{"formula": "tetragonal Y3Au2In", "sg": "P4/mmm", "xc": "DFT (r2SCAN)", "bandwidth of hyperbolic dispersion [eV]": 0.00, "absorptive part ε2 of the interband dielectric function averaged from 800 to 2500 nm": 30}
{"formula": "orthorhombic La2NiAu3", "sg": "Pmm2", "xc": "DFT (r2SCAN)", "bandwidth of hyperbolic dispersion [eV]": 0.00, "absorptive part ε2 of the interband dielectric function averaged from 800 to 2500 nm": 31}